Simulation summary

Task: estimate the MACE-MPA-0 (machine-learned potential) result for a (001)-oriented surface of wolframite indium niobate (10.4 Å film).
Answer: surface energy 1.06 J/m²

Task: estimate the SevenNet-l3i5 (machine-learned potential) result for the (100) surface of NbMo (Cmmm) (11.3 Å film).
Answer: surface energy 2.52 J/m²

Q: What does SevenNet-0 (machine-learned potential) give for a (100)-oriented surface of silica (P2₁) (4.4 Å film)?
A: The surface energy is 0.54 J/m².
Experiment gives SiO2 (amorphous) a mean surface energy of 0.26 J/m² (siloxane (Si-O-Si) surface).

Task: estimate the DFT-PBE result for the (110) surface of TiSi (Fm-3m) (7.2 Å film).
Answer: surface energy 1.91 J/m²

Q: What does DFT-PBE give for the (11-20) surface of InBP2 (R3m) (5.5 Å film)?
A: The surface energy is 0.07 J/m².

Q: What does DFT-PBEsol give for a (010)-oriented surface of CdZnO₂ (Pmc2₁) (6.0 Å film)?
A: The surface energy is 0.77 J/m².

Task: estimate the PET-OMAD-S (machine-learned potential) result for a (112̄0)-oriented surface of AlV (P6̄m2) (8.2 Å film).
Answer: surface energy 2.04 J/m²

Q: What does DFT-PBEsol give for a (010)-oriented surface of monoclinic cobalt diarsenide (5.8 Å film)?
A: The surface energy is 1.40 J/m².

Task: estimate the SevenNet-0+D3(BJ) (machine-learned potential) result for a (0001)-oriented surface of rhombohedral indium oxide (9.8 Å film).
Answer: surface energy 1.27 J/m²

Task: estimate the DFT-PBEsol result for a (112̄0)-oriented surface of CsNaF₂ (R3̄m) (9.5 Å film).
Answer: surface energy 0.29 J/m²

Task: estimate the DFT-PBE result for a (001)-oriented surface of MnP-type nickel monosilicide (Pnma) (8.3 Å film) (remark: doubtful: it includes the strain energy of another functional's geometry).
Answer: surface energy 2.04 J/m²

Q: What does DFT-PBEsol give for a (112̄0)-oriented surface of MgZn₂S₃ (R3m) (5.8 Å film)?
A: The surface energy is 0.54 J/m².

Q: What does PET-OMAD-S (machine-learned potential) give for a (110)-oriented surface of TiNbGe₂Si₂ (F222) (4.2 Å film)?
A: The surface energy is 1.47 J/m².

Task: estimate the PET-MAD-S 1.6 (machine-learned potential) result for the (010) surface of PtPdSe2S2 (P21/c) (5.6 Å film).
Answer: surface energy 0.85 J/m²

Task: estimate the PET-MAD-S 1.6 (machine-learned potential) result for a (110)-oriented surface of rock-salt hafnium nitride (Fm3̄m) (9.6 Å film).
Answer: surface energy 2.85 J/m²

Q: What does DFT-PBEsol give for a (110)-oriented surface of SnPbS₂ (P4/mmm) (8.8 Å film)?
A: The surface energy is 0.32 J/m².

Task: estimate the DFT-PBEsol result for a (110)-oriented surface of HfNbC₂ (P4/mmm) (6.8 Å film).
Answer: surface energy 1.72 J/m²

Task: estimate the DFT-PBE result for a (110)-oriented surface of B2 MgAu (Pm3̄m) (11.5 Å film) (remark: doubtful: it includes the strain energy of another functional's geometry).
Answer: surface energy 0.78 J/m²

Task: estimate the SevenNet-l3i5 (machine-learned potential) result for a (010)-oriented surface of Ga₂AlPAs₂ (Cm) (5.9 Å film).
Answer: surface energy 0.70 J/m²

Q: What does DFT-PBEsol give for a (100)-oriented surface of WGeSi (I4mm) (8.1 Å film)?
A: The surface energy is 2.56 J/m².

Task: estimate the DFT-PBE result for a (112̄0)-oriented surface of Cd₂Zn₃S₃Se₂ (R3m) (5.9 Å film) (remark: doubtful: it includes the strain energy of another functional's geometry).
Answer: surface energy 0.32 J/m²

Task: estimate the DFT-PBE result for a (101̄0)-oriented surface of hexagonal Pd₂Ge (5.8 Å film) (remark: doubtful: it includes the strain energy of another functional's geometry).
Answer: surface energy 1.26 J/m²

Q: What does revPBE give for a (100)-oriented surface of PdAg₃ (I4/mmm) (4.1 Å film) (remark: doubtful: it includes the strain energy of another functional's geometry)?
A: The surface energy is 0.84 J/m².

Task: estimate the PET-OMat-S (machine-learned potential) result for a (100)-oriented surface of MoPtNi (Imm2) (5.4 Å film).
Answer: surface energy 2.33 J/m²